Computed values

Task: estimate the HISS result for CaLa2Ga3 (P4/mmm) (remark: without LO-TO splitting).
Answer: highest-frequency Γ mode without LO–TO splitting 190 cm⁻¹

Task: estimate the DFT-r2SCAN result for PdAl3 (P21/m).
Answer: electronic DOS in a window of about ±0.2 eV centered on the Fermi energy 0.306 states/eV per atom

Task: estimate the PET-OMat-S (machine-learned potential) result for AuAg2Sn (P3m1).
Answer: lowest Γ-point phonon frequency excluding acoustic modes (imaginary reported as negative) 39.04 cm⁻¹

Q: What does DFT-HSE06 give for BaAuIn2Si (I4mm)?
A: The formation energy per atom is -0.49 eV per atom.

Task: estimate the GFN1-xTB (tight binding) result for zinc-blende BeTe (uniaxial strain ∥ [001]: -1.5%).
Answer: strain-induced change in total energy 1.599 meV/atom and applied uniaxial stress (σ > 0 for tension) -1.579 GPa

Task: estimate the DFT-HSE06 result for Mg2Y3In (P-3m1).
Answer: formation energy per atom -0.35 eV per atom

Q: What does DFT-HSE06 give for EuGe2-type BaSi2 ((11-20) plane strained biaxially by -2.25%, remaining dimensions unchanged)?
A: The electronic DOS in a window of about ±0.2 eV centered on the Fermi energy is 0.251 states/eV per atom and the average band velocity magnitude at EF is 6.230 10⁵ m/s.

Task: estimate the DFT-r2SCAN result for Al2B6N5P3 (P3m1).
Answer: V/N 9.3 A^3/atom